Simulation summary

## V_O + 2 H near the amorphous HfO₂/amorphous SiO₂ interface, model 2, a-HfO₂ side of interface 1, d = 1.0 Å
TASK results
remark: one site in one model; shallow levels aren't counted; the passivant doesn't stay bonded at the defect; a nearby site is lower; a lower state of another sort isn't counted
stable charge with the Fermi level at the VBM of amorphous HfO2: 4 e
stable charge with the Fermi level at the CBM of amorphous HfO2: 0.00 e